Calculations on a freestanding (001)-oriented HfO₂ thin film 6 cation layers thick, cut from the ferroelectric orthorhombic Pca2_1 phase (polar along c, 1 O removed from each face per 26 Å² cell and 2 Cl added per O removed, polarity labels refer to the as-cut slab) with HSE06 on r2SCAN+rVV10 geometries (remark: not checked against measurements) yield an energy of the parent bulk crystal relative to the bulk monoclinic (P21/c) phase of 72.4 meV per cation.

Calculations on a freestanding (101)-oriented ZrO₂ thin film 8 cation layers thick, cut from the ferroelectric orthorhombic Pca2_1 phase (polar axis c, with 1 × (3 O replaced by 2 N) on each face per 37 Å² cell, faces named by its polarization as cut) with HSE06 on r2SCAN+rVV10 geometries (remark: not checked against measurements) yield an energy of the parent bulk crystal relative to the bulk monoclinic (P21/c) phase of 62.7 meV per cation.